Task: estimate the r2SCAN meta-GGA result for TiNi3 on GaAs(110).
Answer: interface energy per unit area 1.09 J/m^2

Task: estimate the HSE06 + spin-orbit coupling result for the interface of Zn$_{0.75}$Mg$_{0.25}$S$_{0.8125}$Te$_{0.1875}$ with Hg$_{0.0625}$Mg$_{0.9375}$S, strained to ZnSe (001).
Answer: conduction-band offset (Hg$_{0.0625}$Mg$_{0.9375}$S minus Zn$_{0.75}$Mg$_{0.25}$S$_{0.8125}$Te$_{0.1875}$) -0.094 eV, valence-band offset (Zn$_{0.75}$Mg$_{0.25}$S$_{0.8125}$Te$_{0.1875}$ minus Hg$_{0.0625}$Mg$_{0.9375}$S) 1.264 eV, computed energy gap of Zn$_{0.75}$Mg$_{0.25}$S$_{0.8125}$Te$_{0.1875}$ 2.638 eV and computed energy gap of Hg$_{0.0625}$Mg$_{0.9375}$S 3.808 eV

Task: estimate the dielectric-dependent PBE0 result for the interface between amorphous Al$_{0.6}$Nd$_{0.4}$O$_{1.5}$ and Si (remark: a learned potential made the glass; this method failed its lab check; 4f levels left out).
Answer: computed insulator band gap 6.348 eV

Task: estimate the r2SCAN+rVV10 result for cubic Y$_2$O$_3$(110) on top of cubic BeSe(110).
Answer: ideal work of separation 1.86 J/m^2, shortest interatomic distance across the interface 1.54 angstrom and interfacial dipole -3.16 eV

Task: estimate the r2SCAN meta-GGA result for MoNi$_3$ in contact with AlAs(001).
Answer: interface energy per unit area 0.97 J/m^2

Q: What does r2SCAN+rVV10 give for bcc Cs(110) on top of cubic LaAlO$_3$(110) (remark: this method failed a lab check: work of separation)?
A: The ideal work of separation is 0.51 J/m^2.

Task: estimate the r2SCAN meta-GGA result for Ru$_3$Cu on an amorphous Al$_2$O$_3$ substrate (remark: a learned potential made the glass; this method failed a lab check: effective work function on HfO₂).
Answer: metal gate effective work function 4.431 eV

Task: estimate the r2SCAN with HSE06 band edges result for Ti$_3$Zr on an amorphous ZrO$_2$ substrate (remark: a learned potential made the glass; doubtful).
Answer: Schottky barrier height for holes 4.19 eV